Calculated properties

4H-SiC, Ag_Si, 4H polytype, charge -1, spin 1, on the hexagonal site of Si, about C3v symmetry, nucleus: C with 4 Si at 1.87 to 1.89 Å, 2.91 Å from the atom with the most spin, mean of 6 alike by PBEsol on HSE06 geometries -> A_iso(¹³C) 6.68 MHz, axial component b of the carbon-13 hyperfine tensor (A∥ = a + 2b) 2.35 MHz, Voronoi spin population of the atom 0.043 electrons
non-crystalline Ga-Zn oxide of metal composition Ga:Zn = 2:1, Ga atom (bonded to 4 O; 3.88 Å from the defect) at interstitial H (charge -1; as a hydroxyl; nearest metals Ga at 2.2 Å, Ga at 2.2 Å, Zn at 2.4 Å, Ga at 2.9 Å and Ga at 3.1 Å) by LAK on r²SCAN geometries (remark: such values missed their lab check; a learned potential made the glass; metals trap two of the electrons) -> NQCC C_Q for Ga-71 -11.9 MHz
ZnO(10-10) (wurtzite, clean surface), N atom (in C6H18N3Sn; bonded to 2 C and Sn) of the adsorbed product of the step Sn(NMe2)4 → Sn(NMe2)3* + NMe2*, coverage 0.75 per nm² by r²SCAN ΔSCF on r²SCAN+rVV10 geometries (remark: its lab check passed, but had no case like this; the product may have lower forms) -> N 1s binding energy (referenced to the vacuum level of the adsorbate-free surface, calibrated to one measured line) 403.40 eV
HfO2 [Pca21], C on O's site next to Y on Hf's site, in its lowest form at each charge by DD-r²SCAN (remark: the supercell may bias an open shell's anisotropy; not checked against measurements) -> minimum principal component of the elastic dipole tensor for q = 0 (positive = expansive) 0.4 eV, second-largest principal component of the elastic dipole tensor for charge state 0 (positive if the defect expands the lattice) 17.5 eV, highest principal component of the elastic dipole tensor, P_max (charge state 0, positive for expansion of the host) 25.4 eV
non-crystalline In-Zn oxide of metal composition In:Zn = 2:1, O atom (neighbours Zn at 2.10 Å (which has 4 O), In at 2.11 Å (4 O), In at 2.11 Å (6 O), In at 2.32 Å (6 O); 2.59 Å from the defect) at interstitial H (charge -1; as H on metal; nearest metals Zn at 1.9 Å, In at 2.0 Å, Zn at 2.1 Å, Zn at 2.8 Å and In at 3.3 Å) by LAK ΔSCF on r²SCAN geometries (remark: not checked against measurements; a learned potential made the glass; usually not the lowest form at this charge; without the cell's charged background, about 0.2 eV higher per unit of positive charge) -> O 1s binding energy relative to the average for oxygen in the defect-free film -0.38 eV
a-InGaZnO (In:Ga:Zn = 2:1:3), O atom (bonded to 2 In and 2 Zn; 3.91 Å from the defect) at interstitial H (charge +1; as a hydroxyl; nearest metals Ga at 2.5 Å, In at 2.5 Å, Ga at 2.8 Å, Zn at 2.9 Å and In at 2.9 Å) by HSE06 on r²SCAN geometries (remark: such values missed their lab check; a learned potential made the glass) -> ¹⁷O quadrupole coupling C_Q (eQV_zz/h) 2.49 MHz
V_O + H near the interface of amorphous Al2O3 on single-layer MoS2, 1.5 Å into the amorphous Al2O3 from interface 1 by HSE06+D3(BJ) (remark: one site in one model; includes a wider rearrangement of the stack; a lower structure may be missing; not checked against measurements) -> Eb (>0 bound, free H atom reference) with EF at the CBM of ML MoS2 2.57 eV
Ni(Me-amd)2 adsorbed on Al-terminated NiAl(100), Me-amd: N,N'-dimethylacetamidinate by detailed balance with unit sticking on r²SCAN+rVV10//rev-vdW-DF2 (remark: the same calculation in rev-vdW-DF2 missed its lab check on binding energies; some starts fell apart, so it may be short-lived) -> log10 k_des (s⁻¹) at 200 °C -47.2, log10 k_des (s⁻¹) at 300 °C -34.9, log10 k_des (s⁻¹) at 400 °C -26.3
TaN [P-6m2], P at a vacancy trap on the Ta sublattice, P next to 2 N, including the vacancy's formation, P taken from P2 gas, removed Ta referred to the pure element by RPBE on rescaled r²SCAN geometries (remark: not checked against measurements) -> heat of solution without zero-point correction 4.05 eV, solution energy E_sol with r²SCAN ZPE 4.07 eV
the reaction AlH(CH3)2* → Al(CH3)2* + H* on Al-terminated γ-TiAl(110) precovered with 8.8 Cl per nm², 1.37 nm² cell by harmonic transition-state theory on optB88-vdW//rev-vdW-DF2 (remark: the same calculation in rev-vdW-DF2 missed its lab check on clean surfaces' barriers; the surface itself rearranges; the layer rearranges into a lower form than its reference; an adsorbed state may be short-lived; the layer has a lower arrangement that the search missed; counts from the reactant's rearranged layer; the top may be too high, as its layer is in a higher form than the reactant's; the search may have missed a lower arrangement of the layer; may include a further rebuilding of the surface; the layer is metastable) -> log10 of the reverse rate coefficient in s⁻¹ per surface site at 300 °C, for unit coverages of the reacting species 6.9
wurtzite GaN [P63mc], Cr on Ga's site, neutral, 3 unpaired electrons, 1e20 defects/cm³ by PBEsol (partly with r²SCAN force constants) + T-matrix and Boltzmann transport (remark: the same calculation in r2SCAN missed its lab check; leaves out scattering by the defect's spin or reorientation; from a small supercell, whose images affect the defect strongly; the force constants are rough; sensitive to a small gap between the defect's levels) -> mean phonon-defect scattering rate τ⁻¹ at 1 THz from the force-constant perturbation VK alone 0.79 ns⁻¹, mean phonon-defect scattering rate τ⁻¹ at 1.5 THz from the force-constant perturbation VK alone 5.3 ns⁻¹, mean phonon-defect scattering rate τ⁻¹ at 2 THz from the force-constant perturbation VK alone 26 ns⁻¹, mean phonon-defect scattering rate τ⁻¹ at 3 THz from the force-constant perturbation VK alone 92 ns⁻¹, mean phonon-defect scattering rate τ⁻¹ at 4 THz from the force-constant perturbation VK alone 55 ns⁻¹, mean phonon-defect scattering rate τ⁻¹ at 6 THz from the force-constant perturbation VK alone 25 ns⁻¹
Mn diffusion in bulk fcc Ir by GGA-PBEsol (remark: the same calculation in r2SCAN missed its lab check) -> diffusion activation energy Q, including any defect formation 4.54 eV
Zr in place of one Rh atom 0.7 Å below the stepped Rh(211) surface by RPBE on rescaled rev-vdW-DF2 geometries (remark: the same calculation in rev-vdW-DF2 missed its lab check on pure metals) -> reaction energy ΔE for host + Zr(s) → Zr-substituted host + Rh(s) -2.58 eV, E_seg (vs. equivalent site 4.5 Å deep, negative when this site is preferred) -0.65 eV
a single Fe adatom at an A step (with a square microfacet) of Cu(111) by GGA-PBEsol (remark: the same calculation in r2SCAN+rVV10 missed its lab check on metal adatoms) -> E_ads(step foot) relative to the gas-phase atom (negative = exothermic) -4.090 eV
gaseous YCl3(thf), name: trichloro(tetrahydrofuran)yttrium by ωB97M-V without VV10//ωB97X-D3(BJ) -> μ_tot 7.36 D
orthorhombic Hf0.5Zr0.5O2 between TiN(111) electrodes, O atom (bonded to 2 Hf at 1.98 to 2.13 Å and 1 Zr at 2.12 Å; 2.7 Å from the defect's centre; 3.6 Å into the orthorhombic Hf0.5Zr0.5O2 from the electrode's outer plane that the polarization points away from) at an O vacancy (1.4 Å outside the electrode's outer plane that the polarization points away from) in a stack by r²SCAN (remark: one small model of the interface; the stack's own moments are left out) -> ground-state net Bader charge on the oxygen atom -1.36 e
Si-I, (Sb_Si + Zn_Si) complex, net spin 1 μB at charge 0 and 0 μB at charge -1 by HISS (remark: such values missed their lab check) -> relaxation energy in charge state 0, from the equilibrium geometry of charge state -1 0.16 eV, Huang-Rhys parameter for charge state 0, from the relaxed geometry of charge state -1 6.6, ħΩ (charge 0, 0/-1 configuration coordinate) 24 meV, relaxation energy in charge state -1, from the equilibrium geometry of charge state 0 0.20 eV, Huang-Rhys parameter for charge state -1, from the relaxed geometry of charge state 0 6.9, ħΩ (charge -1, 0/-1 configuration coordinate) 29 meV
gas-phase ligand exchange between MoO2F2 and BCl3 to form MoO2ClF and BCl2F by PW6B95-D3(BJ)//ωB97X-D3(BJ) (remark: not checked against measurements) -> molar reaction enthalpy ΔrH at T = 298 K -63.6 kJ/mol
bare TiN(100), surface Ti atom (bonded to 5 N, and to I of the adsorbate; 0.1 Å below the adsorbate-free surface's top heavy atom; one of 2 alike) beside the adsorbed product of the step SiH2I2 → SiH2I* + I*, coverage 0.86 per nm² by r²SCAN ΔSCF on r²SCAN+rVV10 geometries (remark: its lab check passed, but had no case like this; the program warned about the relaxation's electronic state; its calibration, in a metal, may not carry over; the product may have lower forms) -> Ti 2p3/2 core-level binding energy relative to EF (calibrated against one experimental peak) 454.94 eV
TiSi2 [Fddd], free-standing 3.1 nm thick (111) film, with a the shortest axis and c the longest, 50 atomic layers, both faces Si-terminated and cut 0.28 Å above the next Si layer, 300 K, current along [10-1] by r²SCAN (remark: not checked against measurements; partly reconstructed from the ideal cut) -> ballistic-limit G/W 17.7 G₀/nm, Sharvin conductance per unit area 0.442 ×10¹⁵ S/m², ballistic conductance per unit area relative to bulk 0.758, σ/σ_bulk (same constant τ) 0.503
non-crystalline In-Zn oxide of metal composition In:Zn = 1:5, H atom (of a hydroxyl; nearest O at 0.989 and 1.72 Å; its O has Zn at 2.04 Å (which has 4 O), Zn at 2.06 Å (4 O), In at 2.47 Å (6 O)) at interstitial H (charge +1; as a hydroxyl; nearest metals Zn at 2.4 Å, Zn at 2.4 Å, Zn at 2.5 Å, In at 2.7 Å and Zn at 2.7 Å) by r²SCAN (remark: such values missed their lab check, which had only other elements; a learned potential made the glass) -> ²H C_Q 0.216 MHz, EFG asymmetry parameter η 0.05
a CuInP2S6-type monolayer of CuBiP2Se6, uniform polarization reversal at fixed lattice, at the transition state by r²SCAN+rVV10 (remark: not checked against measurements) -> distance from 6-fold coordinated bismuth to the nearest selenium atom 2.88 Å, d_max(Bi–Se) for 6-coordinated Bi 3.02 Å, distance from 6-fold coordinated copper to the nearest selenium atom 2.42 Å, d_max(Cu–Se) for 6-coordinated Cu 3.37 Å
a-InGaZnO (In:Ga:Zn = 1:3:2), O atom (of a hydroxyl; neighbours Zn at 2.03 Å (which has 4 O), In at 2.22 Å (5 O), Ga at 2.27 Å (5 O); H at 0.975 Å; 0.98 Å from the defect) at interstitial H (charge +1; as a hydroxyl; nearest metals Zn at 2.2 Å, Zn at 2.4 Å, In at 2.6 Å, Zn at 2.6 Å and Ga at 2.9 Å) by r²SCAN ΔSCF (remark: a learned potential made the glass; without the cell's charged background, about 0.2 eV higher per unit of positive charge) -> O 1s binding energy relative to the average for oxygen in the defect-free film 1.07 eV
Sn on In's site with added F near the interface of amorphous HfO2 on amorphous In2O3, 6.6 Å into the amorphous In2O3 from interface 1 by r²SCAN (remark: one site in one model; includes a wider rearrangement of the stack; not checked against measurements) -> binding energy (positive if bound) relative to interstitial F 5.8 Å into the amorphous In2O3, Fermi level at the CBM of amorphous In2O3 -0.62 eV